Computed values

Crystal & Space group & System & Method & Remark & Result \\
\hline
AlGa5InSb7 & #8 & Sn_Sb (site 4 of 7), 1 in 21 & LDA & - & calculated HOMO-LUMO gap 0.000 eV \\
Bi2Sb4SeTe8 & #156 & neutral Sb_Te (site 3 of 8), 45-atom cell & LDA & - & calculated HOMO-LUMO gap 0.000 eV \\
MnHfF6 & Fm-3m & neutral Mn-on-Hf antisite, 32-atom cell & HSE & - & calculated HOMO-LUMO gap 1.962 eV; total spin magnetic moment of the cell 23 Bohr magnetons; largest single-site spin moment (m_max) 4.479 Bohr magnetons \\
sillimanite (Al2SiO5) & #62 & Ni_Al (6-fold site), 1 in 8 & HSE & - & calculated HOMO-LUMO gap 2.767 eV; total spin magnetic moment of the cell 1 Bohr magnetons; largest single-site spin moment (m_max) 0.922 Bohr magnetons \\
Sn2ZrHfSe8 & #164 & As_Se (site 2 of 4), 1 in 24 & HSE06+D3(BJ) & - & calculated HOMO-LUMO gap 0.000 eV \\
HfSe3 & P21/m & Au substituting for Se (site 1 of 3), 1 in 24 & HSE06+D3(BJ) & doubtful: a missing or small moment may come from starting with too little spin, or none & calculated HOMO-LUMO gap 0.000 eV \\
Fe4Cs7F15 & #14 & Al_Fe (site 1 of 2), 1 in 8 & PBE0 & - & calculated HOMO-LUMO gap 1.249 eV; total spin magnetic moment of the cell 27 Bohr magnetons; largest single-site spin moment (m_max) 3.617 Bohr magnetons \\
NbRbS3 & #8 & As_S (site 3 of 4), 1 in 18 & DD-r2SCANH & - & calculated HOMO-LUMO gap 1.273 eV; total spin magnetic moment of the cell 1 Bohr magnetons; largest single-site spin moment (m_max) 0.471 Bohr magnetons \\
HfGaF5 & C2/c & Nb substituting for Hf, 1 in 4 & DD-RSH-CAM & - & calculated HOMO-LUMO gap 5.841 eV; total spin magnetic moment of the cell 1 Bohr magnetons \\
PbCoO6At & #149 & neutral Vac_O, 27-atom cell & HSE & - & calculated HOMO-LUMO gap 1.038 eV \\
Ag2InGaTe4 & I-42m & neutral Ag-on-Ga antisite, 32-atom cell & GGA-PBEsol & - & calculated HOMO-LUMO gap 0.000 eV \\
Ga6As5Sb & #156 & neutral Vac_As (site 1 of 5), 36-atom cell & LDA & - & calculated HOMO-LUMO gap 0.000 eV \\
In3AlAs2Sb2 & R3m & Ge substituting for In (next to 1 As and 3 Sb), 1 in 12 & SCAN & - & calculated HOMO-LUMO gap 0.000 eV \\
Al3InAs3Sb & #38 & neutral Vac_Al (next to 2 As and 2 Sb), 32-atom cell & LDA & - & calculated HOMO-LUMO gap 0.000 eV \\
SnSi4 & #8 & - & GGA-PBEsol & - & calculated HOMO-LUMO gap 0.000 eV \\
CuZn2P2O8 & P-1 & neutral O vacancy (site 3 of 4), 26-atom cell & HSE & - & calculated HOMO-LUMO gap 2.326 eV; total spin magnetic moment of the cell 2 Bohr magnetons; largest single-site spin moment (m_max) 0.772 Bohr magnetons \\